Simulation summary

Q: What does MACE-MPA-0 (machine-learned potential) give for BaPbTa15O32 (R3) (remark: doubtful: the cell and its end members may not have kept one structure)?
A: The formation energy referenced to the R-3 phases of Ba2Ta15O32 and Pb2Ta15O32 is -0.022 meV atom⁻¹.